Calculated properties

LAK with a full core hole on r2SCAN geometries gives an O atom (neighbours Ga at 1.86 Å (which has 4 O), Zn at 1.92 Å (3 O), In at 2.21 Å (5 O)) in amorphous InGaZnO4 of low density (4.75 g/cm³) (defect-free, quenched sample 8, 1 eV broadening, energy scale calibrated to ZnO's measured peak) (remark: such values missed their lab check; a learned potential made the glass) an oxygen K-edge XAS onset (0.25 Mb cross-section threshold) of 531.63 eV, an O K-edge absorption centroid position in the 528–548 eV window of 538.28 eV, an O K-edge XAS peak position (1st of 4 peaks) of 533.0 eV, an energy of the 2nd of 4 maxima in the oxygen K-edge X-ray absorption spectrum of 536.8 eV, an energy of the 3rd of 4 absorption maxima at the oxygen K edge of 542.5 eV and an O K-edge XAS peak position (4th of 4 peaks) of 546.2 eV.
DD-r2SCAN predicts that Cu on the Hf site in zircon-type HfSiO4 (net spin 4 μB at charge +1 and 3 μB at charge 0) (remark: the same atoms are lower as another defect; the spin is unsure; the carrier changes its orbital on the way; a real capture probably passes through an excited state; from an extrapolated curve; such barriers missed their lab check, and real ones can be far lower) has a classical activation energy for hole capture at charge 0, from the CC diagram of 0.00 eV.